Compound; Symmetry; Functional; Result
Y2CoAgC; P4/mmm; r²SCAN; "ε1 at 633 nm 3.1; imaginary part of the dielectric function at 633 nm 13"
C16H15NO; P1; r2SCAN+rVV10; E_form -0.09 eV atom⁻¹